Simulation summary

formula  symmetry  case  method  signed HSE06+SOC energy gap of the underlying bands (negative = overlap) [eV]
Bi2MgI2  R-3m  temperature: 300, bands: hse06, doping: 19  r2SCAN's bands fitted to HSE06's (with spin-orbit coupling)  0.45
Zn5TeSe4  I-4m2  temperature: 600, bands: hse06, doping: 19  r2SCAN's bands fitted to HSE06's (with spin-orbit coupling)  1.84
KNa2Cu3As2  R-3m  temperature: 600, bands: hse06, doping: 20  r2SCAN's bands fitted to HSE06's (with spin-orbit coupling)  1.19
Sr2TiGeO6  Fm-3m  temperature: 600, bands: hse06, doping: 21  r2SCAN's bands fitted to HSE06's (with spin-orbit coupling)  4.42